With r2SCAN+rVV10, we obtain for the (100) surface of ScNiAlN (space group P4/nmm) (9.9 Å film) a surface energy γ of 1.89 J/m2.

With PBEsol, we obtain for Nb2RuAl3 (space group P63/mmc) a formation energy from the elements of -0.46 eV atom⁻¹.

Calculations on Bi2Si2O7 (space group C2/m, #12) with HSE06 yield a formation energy from the elements of -2.10 eV atom⁻¹.

With r2SCAN, we obtain for TiW5PtAl (space group Pmm2, #25) a D_calc of 15.87 g/cm^3, a mean distance to the closest neighbouring atom of 2.547 Å, a cell parameter a of 5.001 Å, a unit-cell parameter b of 5.018 Å, a c of 4.959 Å and a mean nearest-neighbour (NN) distance of tungsten for a coordination number of 14 of 2.901 Å.

With SevenNet-0 (machine-learned potential), we obtain for Ba3LaO4(010) (space group C2/m, #12) (7.5 Å film) a surface energy γ of 0.35 J/m2.

With optPBE-vdW, we obtain for the point defect Li_{Ga} in Ti6Ga2As (space group P-62m, #189) (16.7% Li) an electronic density of states near the Fermi level (within about 0.4 eV) of 1.053 states/eV per atom.

With HSE06, we obtain for the (100) surface of Ga2BAs3 (space group I-4m2) (7.5 Å film) a calculated direct band gap of 1.381 eV.

With PBEsol+D3(BJ), we obtain for Tl substituting for Cd in a sheet of CdBr2 (1 in 12) a substitution energy E_sub of 1.26 eV.

With r2SCAN, we obtain for the point defect Cl_{S} (site 2 of 3) in Sc5GeS5 (space group C2/m, #12) (1 in 20) a cell parameter a of 11.77 Å, a unit-cell parameter b of 5.263 Å, a c of 7.431 Å, an average bond length at the dopant site (5 nearest neighbors) of 2.741 Å and a relative change in mean atomic volume of 0.193 %.

Calculations on the (100) surface of Zr2WSi2 (space group P4/mbm) (6.7 Å film) with HSE06 yield a WF of 3.88 eV.

Calculations on Mo substituting for V in ZrV2B2 (space group I4/mmm) (1 in 10) with PBEsol yield an electronic density of states near the Fermi level (within about 0.4 eV) of 0.472 states/eV per atom.

Calculations on Sc3HfZr2Ir6 (space group Cmmm, #65) with r2SCAN yield a cell volume per atom of 17.2 Å³/atom.

With PBEsol, we obtain for the (100) surface of Ta4Mo3 (space group C2/m) (5.1 Å film) a WF of 4.29 eV.

Calculations on HfZr3Ir4Ni4 (space group Cm, #8) with PET-OMat-S (machine-learned potential) yield a formation energy from the elements of -0.65 eV atom⁻¹.

Calculations on VMo2(001) (space group P2_1/m, #11) (14.9 Å film) with PET-OMAD-S (machine-learned potential) yield a surface energy γ of 3.02 J/m2.

Calculations on ZrNb3O6 (space group R-3) with DD-r2SCANH yield a calculated widest DOS gap near the Fermi level E_F of 2.279 eV and a calculated E_LUMO − E_HOMO of 2.279 eV.

Calculations on Ce2Ru2Al (space group Cmce, #64) with PBEsol yield an electronic density of states near the Fermi level (within about 0.2 eV) of 1.458 states/eV per atom.

With PBEsol, we obtain for Zn substituting for Co in D019 WCo3 (space group P63/mmc) (1 in 18) a cell parameter a of 5.068 Å, a c of 4.061 Å, an average bond length at the dopant site (12 nearest neighbors) of 2.543 Å and a relative change in mean atomic volume of 1.025 %.

With PBE0, we obtain for AgAl3In2Se8 (space group P-4, #81) a calculated band-gap energy of 2.21 eV.

Calculations on a neutral Co-on-Fe antisite in FeCo3Pt4 (space group I4/mmm) (32-atom cell) with r2SCAN yield an electronic density of states near the Fermi level (within about 0.4 eV) of 0.658 states/eV per atom, a degree of spin polarisation around E_F of -56.79 %, a total magnetic moment per cell of 42.99 μ_B and a largest on-site spin moment of 3.403 μ_B.

Calculations on Y4AuAl3 (space group P4/mmm, #123) with PET-MAD-S 1.6 (machine-learned potential) yield a formation energy from the elements of -0.57 eV atom⁻¹.

Calculations on NbWRu2Co4 (space group P4mm, #99) with rMS-RPBEl yield an electronic density of states near the Fermi level (within about 0.4 eV) of 0.744 states/eV per atom.

With r2SCAN+rVV10, we obtain for the point defect As_{P} in H2MnPCO6 (space group C2/m, #12) (1 in 4) (remark: doubtful: it includes the strain energy of another functional's geometry) a substitution energy E_sub of 3.94 eV.

Calculations on Sr2IrGa2 (space group C2/m) with r2SCAN (remark: without LO-TO splitting) yield an ω_max(Γ) of 200 cm⁻¹.

Calculations on CsInBr3 (space group Fm-3m, #225) with HISS yield a calculated direct band gap of 2.559 eV.

With r2SCAN, we obtain for the point defect Sb_{i}⁰ in RbSbS2 (space group P-1, #2) (32-atom cell, from the pure elements) an E_f of 2.19 eV.

With SCAN+rVV10, we obtain for MgHg2ZnSe4 (space group I-42m) a cell volume per atom of 26.3 Å³/atom.

With AM05, we obtain for Ba4O3 (space group P-43m) a formation energy from the elements of -2.20 eV atom⁻¹.

With LDA (VWN), we obtain for the (110) surface of MgCu5 (space group C2/m) (10.0 Å film) an electronic density of states near the Fermi level (within about 0.2 eV) of 0.343 states/eV per atom.

Calculations on RhSn2(101) (space group I4/mcm, #140) (8.5 Å film) with BEEF-vdW (remark: doubtful: it includes the strain energy of another functional's geometry) yield a surface energy γ of 0.79 J/m2.

With r2SCAN+D3(BJ)-ATM, we obtain for the point defect V_{F}⁰ in Li2TiF6 (space group P-31m, #162) (27-atom cell, from the pure elements) an E_f of 5.39 eV.

With HSE06, we obtain for Pb4CdS5 (space group I4/m, #87) a calculated band-gap energy of 1.45 eV.